Simulation summary

At the one-shot HSE06 on r2SCAN+rVV10 orbitals and geometries level, a freestanding Hf0.5Zr0.5O2 membrane with (111) faces and 5 cation layers, derived from the polar oIII polymorph (Pca2_1) (polar axis c, Hf and Zr in alternate planes, 1×2 cell, with 1 × (OH⁻ added on the positive face and H⁺ added on the negative face) per 91 Å² cell) (remark: not checked against measurements; sensitive to the arrangement of H) shows a ΔIP vs. bare film (bulk VBM reference, mean of both surfaces) of -0.33 eV.
According to one-shot HSE06 on r2SCAN+rVV10 orbitals and geometries, an unsupported 8-cation-layer ZrO2 (011) slab cleaved from the monoclinic P21/c phase (with 3 NH3 taken up on each face per 38 Å² cell) (remark: not checked against measurements; sensitive to the arrangement of H) has a ΔIP vs. bare film (bulk VBM reference, mean of both surfaces) of -1.86 eV.